| Crystal | Case | Theory | Remark | Quadrupole coupling C_Q of ¹⁷O [MHz] |
|---|---|---|---|---|
| low-density a-InGaZnO4 (ρ = 5.24 g/cm³) | O atom (bonded to 2 Ga and 1 Zn; 2.83 Å from the defect) at an O vacancy holding one H (charge +1; as H on metal; the missing O was bonded to 1 Ga and 2 Zn; nearest metals Ga at 1.9 Å, Zn at 2.1 Å, Zn at 2.2 Å, Zn at 3.0 Å and Ga at 3.0 Å) | LAK on r²SCAN geometries | such values missed their lab check; a learned potential made the glass; includes a lasting rearrangement of the glass | 5.21 |